DFT results

HSE06 run on O vacancy near the interface of HfO2 on SiO2 on Si(001), 0.8 Å on the a-SiO2 side of interface 3, the second one between SiO2 and HfO2, at a site bonded to 2 Hf + 1 Si (remark: one site in one model; a metastable level; not converged with the cell's size; this method missed its lab check; includes rebonding) finished: defect level for the vertical transition from charge +2 to +1, measured from the silicon valence band edge = 1.71 eV, relaxation energy after the vertical transition from charge +2 to +1 = 1.20 eV, ΔQ = (Σ m_i ΔR_i²)^½ between charge states +2 and +1 = 6.1 amu^½ Å
HSE06 run on interstitial H near the interface of Hf0.5Zr0.5O2/SiO2 on Si(001), 0.7 Å into the amorphous SiO2 from interface 1, the upper (001) face of Si against SiO2, bonded to 2 Si at charge +1, bonded to 1 Si at charge -1 (remark: one site in one model; a metastable level; its rebonding leaves an atom further out short of a bond; not converged with the cell's size; its depth differs with its charge; this method missed its lab check; includes rebonding) finished: defect level for the vertical transition from charge 0 to -1, measured from the silicon valence band edge = 1.34 eV, relaxation energy after the vertical transition from charge 0 to -1 = 0.65 eV, ΔQ = (Σ m_i ΔR_i²)^½ between charge states 0 and -1 = 19.5 amu^½ Å